First-principles data

GeSiO₄ (P2₁), at a pressure of 4 GPa
functional: r²SCAN
remark: doubtful
reciprocal of the direction-averaged inverse hole effective mass: 3.107 m0

Sr₃GeSe (P3m1)
functional: PBE
remark: doubtful: the gap is so narrow that the bands may be inverted
reciprocal of the direction-averaged inverse hole effective mass: 0.549 m0

ZrAl₂ZnN₄ (Pm), at a pressure of 3 GPa
functional: PBEsol
remark: doubtful
reciprocal of the direction-averaged inverse hole effective mass: 2.005 m0

Sn3As4 (P-43m)
functional: PBEsol
reciprocal of the direction-averaged inverse hole effective mass: 0.389 m0

cubic RbCdF3 (Pm-3m), +1.5% shear strain between [001] and [110]
functional: TPSS
remark: doubtful
reciprocal of the direction-averaged inverse hole effective mass: 1.038 m0

Zn3InScO6 (R3m), +2% uniaxial strain along [11-20]
functional: PBEsol
reciprocal of the direction-averaged inverse hole effective mass: 1.099 m0
elastic strain energy: 1.898 meV atom⁻¹
σ (uniaxial, tension positive): 2.515 GPa

MgBaSe₂ (R-3m)
functional: PBE
reciprocal of the direction-averaged inverse hole effective mass: 0.341 m0
G_Hill: 20.31 GPa
Young's modulus (Voigt–Reuss–Hill average): 52.97 GPa
elastic stiffness constant C11: 65.82 GPa
elastic stiffness constant C12: 35.67 GPa

Ti₂HfBa₃O₉ (Pmm2), +0.8% uniaxial strain parallel to [010]
functional: PBE
remark: doubtful
reciprocal of the direction-averaged inverse hole effective mass: 1.325 m0

Ti₂PbBaO₆ (Amm2), at the lattice parameters of BaPbSn₂O₆
functional: PBE
remark: doubtful
reciprocal of the direction-averaged inverse hole effective mass: 1.511 m0

Cs4RhCuC4 (P-3m1), +3% biaxial strain in the (11-20) plane
functional: vdW-DF
remark: doubtful
reciprocal of the direction-averaged inverse hole effective mass: 5.334 m0

GaIn₇Al₄N₁₂ (P3m1)
functional: r²SCAN
reciprocal of the direction-averaged inverse hole effective mass: 0.308 m0

Sc2LuAlO6 (P-6m2)
functional: r²SCAN
reciprocal of the direction-averaged inverse hole effective mass: 1.308 m0

Hf3ZrO8 (Amm2)
functional: SCAN
remark: doubtful
reciprocal of the direction-averaged inverse hole effective mass: 1.252 m0

GeSi₃O₈ (C2/m), +1% uniaxial strain parallel to [001]
functional: PBE
reciprocal of the direction-averaged inverse hole effective mass: 1.305 m0

AlGa₂In₃P₆ (Cm)
functional: SCAN
reciprocal of the direction-averaged inverse hole effective mass: 0.222 m0

Ta₂LiAgO₆ (R3)
functional: MS2
remark: doubtful
reciprocal of the direction-averaged inverse hole effective mass: 1.886 m0

paraelectric LiNbO3 (R-3c), +3% uniaxial strain along [1-100], other dimensions held
functional: optB88-vdW
remark: doubtful
reciprocal of the direction-averaged inverse hole effective mass: 1.862 m0

zinc metavanadate (C2)
functional: LAK
remark: doubtful
reciprocal of the direction-averaged inverse hole effective mass: 2.936 m0

mercury gallium sulfide (P-42m)
functional: r²SCAN
remark: doubtful
reciprocal of the direction-averaged inverse hole effective mass: 0.862 m0

hafnium germanate (P-4m2)
functional: PBEsol
remark: doubtful
reciprocal of the direction-averaged inverse hole effective mass: 1.548 m0

Al₂BiScO₆ (P4/mmm)
functional: r²SCAN
remark: doubtful
reciprocal of the direction-averaged inverse hole effective mass: 1.481 m0

Ge₃Si₃N₈ (P-6)
functional: optB88-vdW
remark: doubtful
reciprocal of the direction-averaged inverse hole effective mass: 5.832 m0

Sc₃BN₄ (P2₁/m)
functional: r²SCAN
reciprocal of the direction-averaged inverse hole effective mass: 0.787 m0

titanium(IV) sulfide, two-dimensional crystal, at the lattice parameters of SnS₂
functional: PBEsol
reciprocal of the direction-averaged inverse hole effective mass: 0.164 m0

NbTaMgO₆ (P-42₁m), ε_biax = -3% in the (100) plane
functional: r²SCAN
reciprocal of the direction-averaged inverse hole effective mass: 3.220 m0

Hf₂LaNaO₆ (P4/mmm)
functional: TPSS
remark: doubtful
reciprocal of the direction-averaged inverse hole effective mass: 1.633 m0

cadmium metastannate (R32)
functional: PBEsol
remark: doubtful
reciprocal of the direction-averaged inverse hole effective mass: 1.637 m0

GaB5N4P2 (Cm)
functional: LDA
remark: doubtful
reciprocal of the direction-averaged inverse hole effective mass: 0.452 m0

AlGa₂Sb₃ (P3m1)
functional: PBEsol
remark: doubtful: the gap is so narrow that the bands may be inverted
reciprocal of the direction-averaged inverse hole effective mass: 0.049 m0

bismuth(I) bromide (C2/m), at the lattice parameters of BiI
functional: LDA
remark: doubtful: the gap is so narrow that the bands may be inverted
reciprocal of the direction-averaged inverse hole effective mass: 0.270 m0

Pb₂STe (Pmm2), ε_biax = +3% in the (100) plane
functional: r²SCAN
reciprocal of the direction-averaged inverse hole effective mass: 0.151 m0
elastic strain energy: 11.63 meV atom⁻¹
⟨σ∥⟩ (tension positive): 1.866 GPa

AlGaIn₂O₆ (P-6m2), +2.4% uniaxial strain parallel to [0001]
functional: r²SCAN
reciprocal of the direction-averaged inverse hole effective mass: 2.157 m0